First-principles data

compound	space group	case	functional	remark	result
WVNbTa	F-43m	(110)-oriented surface, 4.5 Å film	HISS+SOC	-	average DOS within approximately ±0.2 eV of the Fermi level 0.957 states/eV per atom
TiMoAl2	Imm2	(010) surface, 12.6 Å film	HSEsol	-	average DOS within approximately ±0.2 eV of the Fermi level 0.487 states/eV per atom
Mg3CaSr2	-	(110)-oriented slab, about 9 Å thick (on the ordered crystal's own axes)	HISS+SOC	-	average DOS within approximately ±0.2 eV of the Fermi level 0.756 states/eV per atom
BaLaPd2P2	P-3m1	(11-20) surface, 6.3 Å film	GGA-PBEsol	-	average DOS within approximately ±0.2 eV of the Fermi level 0.753 states/eV per atom
ZnPt6La2	P-3m1	(0001)-oriented surface, 12.1 Å film	r²SCAN	-	average DOS within approximately ±0.2 eV of the Fermi level 0.236 states/eV per atom
Cu4MnSc5	P4/mmm	(110)-oriented surface, 6.7 Å film	HISS	-	average DOS within approximately ±0.2 eV of the Fermi level 0.533 states/eV per atom; largest local spin magnetic moment μ_spin 4.250 Bohr magnetons
V5Sb4	I4/m	-	r²SCAN	-	average DOS within approximately ±0.2 eV of the Fermi level 0.666 states/eV per atom
Ag2CuAl2	R3m	(11-20) surface, 7.1 Å film	GGA-PBEsol	-	average DOS within approximately ±0.2 eV of the Fermi level 0.347 states/eV per atom
Au6RuHf2	C2/m	-	GGA-PBEsol	-	average DOS within approximately ±0.2 eV of the Fermi level 0.364 states/eV per atom; G_Hill 56.09 GPa; Hill Young's modulus EH 152.5 GPa; Poisson's ratio (Voigt–Reuss–Hill average) 0.359; polycrystalline longitudinal sound velocity 3.798 km s⁻¹; shear sound speed (polycrystalline) 1.780 km s⁻¹
Sn4AgAu2	R-3m	(10-11)-oriented surface, 7.8 Å film	DFT-LDA	-	average DOS within approximately ±0.2 eV of the Fermi level 0.357 states/eV per atom
ZnMn2O6	P-31m	-	vdW-DF-cx	-	average DOS within approximately ±0.2 eV of the Fermi level 0.389 states/eV per atom; spin polarization around the Fermi energy 100 %; largest local spin magnetic moment μ_spin 2.027 Bohr magnetons
HfMoN2	Pnma	(010) surface, 4.5 Å film	rev-vdW-DF2	-	average DOS within approximately ±0.2 eV of the Fermi level 0.581 states/eV per atom
Ir8Ru	I4/mmm	(110)-oriented surface, 17.2 Å film	HSE	-	average DOS within approximately ±0.2 eV of the Fermi level 0.686 states/eV per atom
ZnNi8Co2	C2/m	(100)-oriented surface, 18.2 Å film	N12	-	average DOS within approximately ±0.2 eV of the Fermi level 1.296 states/eV per atom; spin polarization around the Fermi energy -71.07 %; largest local spin magnetic moment μ_spin 1.804 Bohr magnetons
Y2Hf2N3	C2/m	(001) surface, 16.4 Å film	GGA-PBEsol	-	average DOS within approximately ±0.2 eV of the Fermi level 0.461 states/eV per atom
SrMg2Ag2Sn2	R-3m	(10-10) surface, 4.1 Å film	HSE	doubtful	average DOS within approximately ±0.2 eV of the Fermi level 0.290 states/eV per atom